{"compound": "reaction Mo((CH3)3CN)2(N(CH3)2)2(NH2)* → Mo((CH3)3CN)2(N(CH3)2)(NH2)* + N(CH3)2* on Mo/N-terminated β-Mo2N(001)", "method": "rev-vdW-DF2", "remark": "this method missed its lab check", "activation barrier from the adsorbed reactant [eV]": 0.18}
{"compound": "cleavage of hydrogen from surface-bound CH3C(CH)OH, with CH3C(CH)O and H both staying adsorbed, on CoSi2(111) terminated by silicon", "method": "r2SCAN+rVV10//rev-vdW-DF2", "remark": "the same calculation in rev-vdW-DF2 missed its lab check", "activation barrier from the adsorbed reactant [eV]": 0.52}
{"compound": "rearrangement of adsorbed Ta(NH3)Br2 to adsorbed Ta(HBr)(NH2)Br on the N-terminated (10-11) surface of ε-TaN", "method": "r2SCAN+rVV10//rev-vdW-DF2", "remark": "the same calculation in rev-vdW-DF2 missed its lab check; a lower path, on which other bonds change too, may exist; the barrier may be too low, as DFT didn't follow the whole path", "activation barrier from the adsorbed reactant [eV]": 2.26}
{"compound": "surface reaction ZnBr(ads) → Zn(ads) + Br(ads) on Mo(110)", "method": "optB88-vdW//rev-vdW-DF2", "remark": "the same calculation in rev-vdW-DF2 missed its lab check", "activation barrier from the adsorbed reactant [eV]": 0.05}
{"compound": "formation of Al(N(CH3)2)* and acac* from Al(N(CH3)2)(acac)* on the Al/Rh-terminated (110) facet of RhAl", "system": "acac: acetylacetonate", "method": "r2SCAN+rVV10//rev-vdW-DF2", "remark": "the same calculation in rev-vdW-DF2 missed its lab check; DFT didn't follow the whole path", "activation barrier from the adsorbed reactant [eV]": 1.59}
{"compound": "SiH3CH3* → CH3* + SiH3* on Ni-terminated δ-Ni2Si(100) (lattice parameters b < a < c)", "method": "optB88-vdW//rev-vdW-DF2", "remark": "the same calculation in rev-vdW-DF2 missed its lab check; it probably has a faster way to split; an earlier saddle may be higher", "activation barrier from the adsorbed reactant [eV]": 0.99, "energy of the transition state relative to the gas-phase reactant [eV]": -0.67}
{"compound": "cleavage of hydrogen from surface-bound CH3NCH2, with CH3NCH and H both staying adsorbed, on Mo3Si(110) terminated by silicon", "method": "r2SCAN+rVV10//rev-vdW-DF2", "remark": "the same calculation in rev-vdW-DF2 missed its lab check", "activation barrier from the adsorbed reactant [eV]": 0.82, "energy of the transition state relative to the gas-phase reactant [eV]": -0.92}
{"compound": "dissociation of adsorbed cyclo[C(C(C)(CH3))CHCHC(CH2)CHCH] into cyclo[C(C(C)(CH3))CHCHC(CH)CHCH]* and H* on Ru(10-11)", "method": "RPBE//rev-vdW-DF2", "activation barrier from the adsorbed reactant [eV]": 0.58}